Calculated properties

## PbGe₂C (R3m, No. 160), -0.8% (11-20) biaxial strain
LAK results
DOS within ~0.2 eV of EF: 0.060 states/eV per atom

## NiPdSi₂ (P2₁/m, No. 11), +0.75% (001) biaxial strain
PW91 results
volume: 14 Å^3/atom

## TiIn₂FeO₆ (P-6m2, No. 187)
PET-OMat-S (machine-learned potential) results
Hill shear modulus: 62.30 GPa
VRH Young's modulus: 163.3 GPa
second-order elastic constant C11: 238.9 GPa
second-order elastic constant C12: 138.2 GPa
second-order elastic constant C13: 85.13 GPa
second-order elastic constant C33: 211.4 GPa

## CoMn₄Li₇O₁₂ (C2, No. 5), +1% (001) biaxial strain
PBE0 results
remark: not the ground state
total magnetic moment per atom: 0.6 μ_B/atom

## BaBSiH (P3m1, No. 156)
PBEsol results
volume: 16 Å^3/atom

## Y₂La₄O₉ (R3, No. 146), +0.5% (0001) biaxial strain
PBEsol results
remark: without LO-TO splitting
highest-frequency Γ mode without LO–TO splitting: 537 1/cm

## HfSSe (P3m1, No. 156)
MACE-MPA-0+D3(BJ) (machine-learned potential) results
remark: without LO-TO splitting
highest-frequency Γ mode without LO–TO splitting: 308 1/cm

## InBNAs (R3m, No. 160)
PBEsol results
density ρ: 6.031 g/cm^3
avg. NN distance rNN: 1.833 Å
a-axis lattice constant: 3.451 Å
c-axis lattice parameter: 17.19 Å
average distance from the As site to its 3 nearest neighbors: 2.134 Å

## 4H-Si, +3% (11-20) biaxial strain
GW (G0W0@PBE) results
calculated Eg (direct): 1.642 eV
experiment: unstrained Si (phase not stated): smallest direct gap = 3.4 eV (4.2 K, at Γ point)

## SrAl2Te4 (I422)
GW (G0W0@PBE) results
calculated Eg (direct): 2.475 eV

## Al4NP3 (R3m)
GFN1-xTB (tight binding) results
remark: without LO-TO splitting
highest-frequency Γ mode without LO–TO splitting: 514 1/cm

## ordered W₀.₇₅Mo₀.₂₅O₃ (Pmm2, No. 25), +1.6% (001) biaxial strain
PBEsol results
remark: doubtful
E_strain: 9.891 meV per atom

## Ni₂BaP₂O₈ (R-3, No. 148), +0.5% (10-10) biaxial strain
r2SCAN results
total magnetic moment per atom: 0.0 μ_B/atom

## La2AlAs3 (P-6m2)
PET-MAD-S 1.6 (machine-learned potential) results
remark: without LO-TO splitting
highest-frequency Γ mode without LO–TO splitting: 254 1/cm

## KCsAs₂F₁₂ (P-1, No. 2)
PBEsol results
harmonic mean of the directional hole effective masses: 6.304 m_e

## FeCo (I4₁/amd, No. 141)
LDA results
DOS within ~0.2 eV of EF: 1.565 states/eV per atom
mean Fermi velocity ⟨vF⟩: 2.166 10⁵ m/s
spin polarisation in the vicinity of the Fermi level: -9.93 %
largest local magnetic moment (spin contribution): 2.325 μB
experiment: FeCo (Pm-3m): ordered moment = 2.9 μB (for Fe, ordered alloy, neutron diffraction and magnetometer)